DFT results

hexagonal 2H-MoSe2 (P63/mmc) with Mo sites 4.17% occupied by Tc (6.7×10²⁰ dopants/cm³), bulk layered crystal, periodic array of neutral dopants, at the undoped r2SCAN+rVV10 lattice, second-lowest competing form, site symmetry -6m2 / r2SCAN+rVV10 (remark: not checked against measurements) / ΔE relative to the preferred form with site symmetry mm2: 0.08 eV / average Tc nearest-neighbor distance: 2.508 angstrom / Tc off-center displacement: 0.00 angstrom